DFT results

## wurtzite GaN with Sc on 25% of the cation sites, (0001) film at -1% biaxial strain, one quasi-random Ga36Sc12N48 cell, uniform polarization reversal through the layered hexagonal structure
DFT (PBEsol) results
remark: the same calculation in r2SCAN+rVV10 missed its lab check; real films switch at far lower fields
intrinsic coercive field for forward switching, from the steepest slope of the energy path: 32.8 MV/cm
theoretical intrinsic coercivity from the steepest slope of the polarization-reversal path, backward: 33.0 MV/cm

## polar o-ZrO₂ with 6.25% of the cations replaced by Gd and 1.56% of the O sites left vacant as compensation, (111) film at +1% biaxial strain, one quasi-random Zr30Gd2O63 cell, uniform polarization reversal with oxygen crossing the cation planes, through Pbcm
r2SCAN+rVV10 results
remark: this method missed its lab check; real films switch at far lower fields
intrinsic coercive field for forward switching, from the steepest slope of the energy path: 15.6 MV/cm
theoretical intrinsic coercivity from the steepest slope of the polarization-reversal path, backward: 14.7 MV/cm